## CuAu5Sn4, thin film exposing the (110) face, approximately 12 Å thick
DFT (PBEsol) results
WF: 4.37 eV